Calculated properties

## AlN, pair made of a substitutional boron impurity at the aluminum site and a substitutional silicon impurity at the aluminum site, charge state 0, C1 symmetry
r2SCAN results
interatomic distance d_B–N from the defect B, averaged over 3 adjacent N atoms: 1.602 Å
minimum Si-N bond distance at the defect site: 1.690 Å
net μ_spin: 1 μ_B